First-principles data

Mn3Fe2Ge3 [Fmmm] was studied in DFT (PBEsol), where its formation enthalpy equals -0.13 eV per atom.

Ga$_3$PAs$_2$(010) [Cmc2$_1$] (film 10.2 angstroms in thickness) was studied in r2SCAN meta-GGA, where its VBM depth below vacuum equals 5.13 eV.

Tellurium-site arsenic (site 3 of 3) in a sheet of Sb$_4$STe$_5$ (1 out of 10) was studied in MACE-MPA-0 (machine-learned potential), where its ΔE$_{sub}$ equals 0.70 eV.

Oxygen-site nitrogen in PuOF (plutonium oxyfluoride) [P4/nmm] (1 out of 8) was studied in DFT (PBEsol), where its total spin magnetic moment of the cell equals 39 μ_B and its maximum atom-resolved spin moment equals 4.253 μ_B.

Ga$_2$TeSe [P2/m] was studied in DFT-LDA, where its cell volume per atom equals 26.2 A^3/atom.

Within r²SCAN+rVV10, a neutral nitrogen self-interstitial in MnSr$_3$N$_3$ [Cmcm] (28-atom simulation cell, with respect to the elemental phases) (remark: doubtful: it includes the strain energy of another functional's geometry) is found to have an E$_f$ of 0.26 eV.

Sn$_2$S$_3$Te [C2/m] was studied in r²SCAN+D3(BJ)-ATM+SOC (remark: doubtful: it includes the strain energy of another functional's geometry), where its formation enthalpy equals -0.44 eV per atom.

A neutral V vacancy (site 1 of 3) in TiV3In2C2 [P3m1] (32-atom cell) was studied in BLYP, where its electronic DOS in a window of about ±0.4 eV centered on the Fermi energy equals 0.624 states/eV per atom.